{"formula": "bare β-Si3N4(0001)", "case": "Cl atom (bonded to Si; Cl-Si 2.20 Å) of intact adsorbed Si2Cl6, coverage 0.67 per nm²", "xc": "HSE06 ΔSCF on r²SCAN+rVV10 geometries", "remark": "its lab check passed, but had no case like this; the surface is metastable, as it has a lower form; partly dissociated, with a bond stretched by over 18%; at best metastable, as a reacted form is lower", "Cl 2p3/2 binding energy (referenced to the vacuum level of the adsorbate-free surface, calibrated to one measured line) [eV]": 203.62}
{"formula": "Mg3CdTe4", "sg": "P-43m", "case": "Ge on Te's site, an ordered alloy", "xc": "r²SCAN+rVV10 with HSE06 band edges", "remark": "such peaks were too low in GaN", "luminescence peak if a centre of charge -1 captures a hole radiatively [eV]": 1.02}
{"formula": "hydroxylated (-111) surface of monoclinic HfO2 with 2.3 terminal and 2.3 bridging OH groups per nm²", "case": "surface Hf atom (bonded to 6 O, and to O of the adsorbate; 1.8 Å below the adsorbate-free surface's top heavy atom; one of 2 alike) beside reacted 2,2,6,6-tetramethyl-3,5-heptanedione (enol) (split into C11H19O2 (on Hf) and H (on O)), adsorbed at an areal density of 0.57/nm²", "xc": "PBEsol ΔSCF on r²SCAN+rVV10 geometries", "remark": "its lab check passed, but had no case like this; other products may be lower; less sure for a transition metal in a compound", "Hf 4f7/2 CLS relative to the substrate component [eV]": 0.12}
{"formula": "wurtzite AlN", "case": "(Ge(Al) + Be(Al)) complex, charge -1, spin 1/2, about Cs symmetry, nucleus: Ge with 4 N at 1.95 to 2.00 Å, part of the defect and with the most spin", "xc": "r²SCAN on HSE06 geometries", "remark": "this charge is never the stable one; the isotropic part lacks core polarization", "a_iso(⁷³Ge) [MHz]": -492, "⁷³Ge anisotropic hf coupling A_aniso (A∥ = A_iso + 2A_aniso) [MHz]": -8.54}
{"formula": "CH3CH(CH3)OH adsorbed on Mo(110) precovered with 2.9 (CH3)3CN per nm²", "case": "1.75 nm² cell", "xc": "optB88-vdW//rev-vdW-DF2", "remark": "the same calculation in rev-vdW-DF2 missed its lab check on clean surfaces", "energy of adsorption (negative = exothermic) [eV]": -0.61}
{"formula": "reaction [Fe(C3H4N2)2(H2O)4]³⁺ ⇌ [Fe(C3H4N2)2(OH)(H2O)3]²⁺ + H⁺ in aqueous solution", "case": "ligand, in any protonation state: pyrazole", "xc": "ωB97M-V/SMD//B3LYP-D4 with no outer waters and a literature proton hydration energy", "remark": "this method missed its lab check; the method's mean absolute error on like measurements is 4.1 log units", "acid ionization constant (pK_a) at 25 °C": -7.2, "standard Gibbs free energy change for the reaction at 25 °C [kJ/mol]": -41.0}
{"formula": "the reaction SiH2Cl2* → SiHCl2* + H* on Co/Si-terminated CoSi(100) precovered with 2.6 acac per nm²", "case": "1.56 nm² cell, acac: acetylacetonate", "xc": "optB88-vdW//rev-vdW-DF2", "remark": "the same calculation in rev-vdW-DF2 missed its lab check on clean surfaces' barriers", "reverse activation barrier from the separately adsorbed products [eV]": 1.07}
{"formula": "IrO2", "sg": "P42/mnm", "case": "cleavage on the (100) plane, rutile-type structure, cut between atomic planes 0.53 Å apart, with O outermost on both sides", "xc": "r²SCAN", "remark": "not checked against measurements; r2SCAN probably overstates the clean faces' magnetism", "relaxed work of separation W_sep in the 1×1 surface cell (both surfaces combined) [J m⁻²]": 4.69, "rigid W_sep (both faces together, unrelaxed) [J m⁻²]": 5.05, "ideal cleavage strength (rigid separation) [GPa]": 42.9, "critical opening δc at peak cohesive stress [angstrom]": 0.45, "unrelaxed cleavage energy per broken bond [eV]": 2.23}
{"formula": "O vacancy in the near-interface region of SiO2 on polar-face Al0.25Ga0.75N", "case": "Al0.25Ga0.75N(0001) metal face/a-SiO2 interface 1, 1.4 Å into the SiO2, mixed site with 1 Ga and 2 Si bonds", "xc": "TASK", "remark": "one site in one model; a metastable level in HSE06; includes a wider rearrangement of the stack; the carrier is trapped on other atoms nearby; not converged with the cell's size; the same calculation in HSE06 missed its lab check", "Et − Ev (+2/+1), Al0.25Ga0.75N [eV]": 2.24, "Et − Ev (+1/0), Al0.25Ga0.75N [eV]": 2.58}
{"formula": "H2O* + O* -> 2 OH* on Ru(10-15), O precoverage 8.9 per nm²", "case": "slab area 1.35 × 10⁻¹⁴ cm² per cell", "xc": "rev-vdW-DF2", "remark": "not checked against measurements; the layer rearranges into a higher form than its reference, and a lower one may exist; the search may have missed a lower arrangement of the layer", "reaction energy at infinite separation of the adsorbed species [eV]": -0.14}
{"formula": "bixbyite In2O3", "sg": "Ia-3", "case": "Ti on In's site next to Zn on In's site, charge 0, on the In site with 6 O at 2.18 Å and the In site with 6 O at 2.13 to 2.23 Å, atom: Ti with 6 O at 1.86 to 2.14 Å, part of the defect", "xc": "PBEsol ΔSCF on r²SCAN geometries", "remark": "such values missed their lab check, which had only other elements", "Ti 2p binding energy minus that of titanium substituting for indium in charge state +1 [eV]": -0.44}
{"formula": "(0001)-oriented α-Al2O3 with its surface hydroxylated to 15.3 bridging OH per nm²", "case": "Hf atom (in a molecule with no bond to the surface; bonded to 4 N) of intact adsorbed Hf(NEt2)4, adsorbed at an areal density of 0.73/nm²", "xc": "PBEsol ΔSCF on r²SCAN+rVV10 geometries", "remark": "not checked against measurements; less sure for a transition metal in a compound", "core-level Hf 4f7/2 binding-energy shift (relative to Hf bonded to 4 N in gaseous Hf(NEt2)4) [eV]": -0.49}
{"formula": "zircon-type ZrSiO4", "case": "(H(i) + Vac(O)) complex, charge -2, spin 1/2, about C1 symmetry, nucleus: O with 1 Si at 1.62 Å and 2 Zr at 2.10 to 2.29 Å, 2.29 Å from the atom with the most spin", "xc": "r²SCAN on HSE06 geometries", "remark": "in a test radical the isotropic part was over 25% off the all-electron value", "¹⁷O isotropic hyperfine coupling constant [MHz]": -7.23, "axial component of the ¹⁷O hyperfine tensor, (A∥ − A_iso)/2 [MHz]": -3.31}
{"formula": "Ir(cyclo[C(CH2CH2)CHCHCHCH])(cod) adsorbed on Ir(100)", "case": "cod: 1,5-cyclooctadiene", "xc": "r²SCAN+rVV10//rev-vdW-DF2", "remark": "the same calculation in rev-vdW-DF2 missed its lab check; an adsorbate's ring lies on the surface, and has nearly left its metal", "formation energy referenced to solid Ir and gas-phase CH4 and H2 [eV]": 12.02}
{"formula": "short-circuited Au(001)/PbZr0.5Ti0.5O3(001)/Au(001) capacitor with a tetragonal P4mm film", "case": "17 cation layers thick, (Zr,Ti)O2-terminated, ordered alloy, fcc Au electrodes strained to the film, abrupt single-domain model", "xc": "LDA on r²SCAN+rVV10 geometries", "remark": "not checked against measurements; sensitive to the k-mesh", "normal component of the electric field within the film (negative if directed against the polarisation) [MV/cm]": -3.4}
{"formula": "α-cristobalite SiO2(101) with 4.9 F per nm²", "case": "ligand transfer F* + Zn(acac)2 → acac* + ZnF(acac), which hands acac to a top Si atom (originally bonded to 3 O and 1 F), 1.63 nm² cell", "xc": "r²SCAN+rVV10", "ZPE correction to the adsorption energy before reaction [eV]": 0, "ΔZPE of reaction (separated reactants → separated products) [eV]": -0.01}
{"formula": "Si2N2O", "sg": "Cmc2_1", "case": "vanadium on the Si site, q = -1, S = 1, approximate C1 symmetry", "xc": "PBEsol on HSE06 geometries", "combined contribution of all nitrogen atoms to the net spin magnetisation [electrons]": 0.13, "combined contribution of all oxygen atoms to the net spin magnetisation [electrons]": 0.03, "combined contribution of all silicon atoms to the net spin magnetisation [electrons]": 0.08, "combined contribution of all vanadium atoms to the net spin magnetisation [electrons]": 1.75}
{"formula": "TiSi2", "sg": "P6_222", "case": "C40 structure, uniaxial tension along [0001], all other stress components relaxed", "xc": "r²SCAN", "remark": "past the first instability in r2SCAN", "true stress σ at a tensile strain of 12.5% [GPa]": 31.7, "true stress σ at a tensile strain of 15% [GPa]": 34.1, "true stress σ at a tensile strain of 17.5% [GPa]": 35.3, "true stress σ at a tensile strain of 20% [GPa]": 35.5, "true stress σ at a tensile strain of 22.5% [GPa]": 35.0, "true stress σ at a tensile strain of 25% [GPa]": 33.6}
{"formula": "monoclinic ZrO2", "sg": "P21/c", "case": "Ga on Zr's site next to N on O's site, charge +2, on the O site with 3 Zr at 2.05 to 2.16 Å, atom: Ga with 4 O at 1.89 to 1.99 Å and 1 N at 1.91 Å, part of the defect", "xc": "PBEsol ΔSCF on r²SCAN geometries", "remark": "such values missed their lab check, which had only other elements", "Ga 2p binding energy minus that of gallium substituting for zirconium in charge state -1 [eV]": 0.50}
{"formula": "heavily iodine-doped SnO2 (P42/mnm) with 1.04% oxygen-site substitution (5.7×10²⁰ cm⁻³)", "case": "periodic charge-neutral dopants, lattice of the undoped crystal from r2SCAN, site point group m, no spin-orbit coupling", "xc": "LAK on r²SCAN geometries", "remark": "not checked against measurements; another form is close in energy, and other methods may prefer it", "host-core-aligned shift of the valence band maximum (VBM) with doping [eV]": -0.049, "spectral weight retained by the valence band edge [%]": 63, "atom-projected weight of I at the valence band edge EV [%]": 6.8, "EC(doped) − EC(undoped) with the host cores aligned [eV]": 0.010, "Bloch character retained by the conduction band edge [%]": 98, "I contribution to the conduction band minimum [%]": 1.0}
{"formula": "substrate-free Hf0.5Zr0.5O2 film with a thickness of 8 cation layers, cut parallel to the (101) plane of the polar Pca21 crystal", "case": "polarization along c, alternating Hf and Zr planes, 1×2 supercell, 1 O²⁻ moved from the negative to the positive surface per 74 Å² cell", "xc": "r²SCAN on r²SCAN+rVV10 geometries", "remark": "not checked against measurements; the bare film is only metastable", "energy change relative to the bare film per pair of surface charges added (negative = favorable) [eV]": -1.285}
{"formula": "reactant-side complex along the gas-phase abstraction path from TiF4 + GeH3 to TiF3 + GeH3F", "case": "multiplicity = 2", "xc": "r²SCAN-D4//ωB97X-D3(BJ)", "remark": "not checked against measurements", "H_rel (298 K, separated reactants as zero) [kJ/mol]": -8.3}
{"formula": "rutile (TiO2)", "case": "(Vac(O) + Ga(Ti)) complex, charge +2, spin 1/2, about C1 symmetry, nucleus: Ga with 5 O at 1.84 to 2.02 Å, part of the defect, 2.02 Å from the atom with the most spin", "xc": "PBEsol on HSE06 geometries", "remark": "the isotropic part lacks core polarization", "gallium-69 contact hyperfine constant [MHz]": -60.9, "⁶⁹Ga anisotropic hyperfine parameter b (A∥ = a + 2b) [MHz]": -1.48}
{"formula": "short-circuited Fe(001)/PbTiO3(001)/Fe(001) capacitor with a tetragonal P4mm film", "case": "17-cation-plane film with PbO terminations, bcc Fe matched to the film in-plane lattice, sharp interfaces, single domain, planes counted along the polarization direction", "xc": "r²SCAN+rVV10", "remark": "not checked against measurements", "N(EF) in cation plane 1 [per eV per cation]": 0.024, "N(EF) in cation plane 2 [per eV per cation]": 0.011, "N(EF) in cation plane 3 [per eV per cation]": 0.00049, "N(EF) in cation plane 4 [per eV per cation]": 0.00033, "N(EF) in cation plane 5 [per eV per cation]": 1.4e-05, "N(EF) in cation plane 6 [per eV per cation]": 1.6e-05}